DFT results

Q: What does rev-vdW-DF2 give for an interstitial F atom beneath the NiAl(100) surface with Al termination (1.5 F/nm², most stable site at depth ≤ 2.15 Å)?
A: The height of F above the clean surface's top atoms is -2.03 Å, the distance from F to the nearest Al is 1.87 Å, the distance from F to the nearest Ni is 2.16 Å and the Bader charge of F is -1.03 e.

Task: estimate the rev-vdW-DF2 result for an interstitial F atom beneath the NiSi2(111) surface with Si termination (adsorbate density 9.8 F nm⁻² (5/cell), lowest-energy position of the weakest-bound atom for depths from 2.58 to 5.16 Å, remaining adsorbates on the surface).
Answer: height of F above the clean surface's top atoms -5.43 Å, distance from F to the nearest Si 2.32 Å, distance from F to the nearest Ni 2.73 Å, distance from F to the nearest other F of the layer 7.34 Å and Bader charge of F -0.90 e

Q: What does rev-vdW-DF2 give for the transition state for diffusion of F into the Sc-terminated ScSi(010) surface (axes c < a < b, 1.7 F atoms/nm², between its most stable site up to 2.15 Å deep and that 2.15 to 4.3 Å deep)?
A: The height of F above the clean surface's top atoms is -2.52 Å, the distance from F to the nearest Si is 1.98 Å, the distance from F to the nearest Sc is 2.12 Å and the Bader charge of F is -0.95 e.

Q: What does rev-vdW-DF2 give for F absorbed interstitially just beneath the TiSi(210) surface with Si/Ti termination (axes b < c < a, the most weakly bound atom of an adsorbed layer of 5.1 F atoms/nm² (5 per cell), with the others left on the surface, most stable site up to 2.15 Å deep)?
A: The height of F above the clean surface's top atoms is -1.59 Å, the distance from F to the nearest Ti is 2.11 Å, the distance from F to the nearest Si is 2.38 Å, the distance from F to the nearest other F of the layer is 3.82 Å and the Bader charge of F is -0.87 e.